Computed values

Cu1 O16 S2 Sb6 (space group P-1, #2) | r2SCAN+rVV10 | mean Bader charge on copper atoms 1.21 e | mean Bader charge on antimony atoms 2.04 e | mean Bader charge on oxygen atoms -1.35 e | mean Bader charge on sulfur atoms 4.04 e
Cl1 O8 Pb2 Se2 V1 (space group P21, #4) | DFT (r2SCAN) | lead 6s occupation number per atom 1.9 | band center ε_6s − E_VBM of occupied Pb states -5.35 eV | lead 6p occupation number per atom 0.9 | band center ε_6p − E_VBM of occupied Pb states -2.84 eV | vanadium 3d occupation number per atom 2.9 | band center ε_3d − E_VBM of occupied V states -3.72 eV